Simulation summary

| compound | space group | functional | result |
|---|---|---|---|
| (010) orthorhombic Co2Sc3Si3 surface | Cmcm | r²SCAN | work function 3.31 eV |
| WAg8Ge7Si8P24 | Cm | HSE | calculated band gap 0.00 eV |
| Ca8Ti15GeO40 | Cm | r2SCANh | calculated band gap 4.23 eV |
| monoclinic Al2Se2S | Cc | derived from HSE06, and from the study of self-trapping (r2SCAN, with the carrier's self-interaction removed), with any spin-orbit correction | calculated band gap, with any spin-orbit shift, less the depth of the self-trapped hole's level 2.99 eV |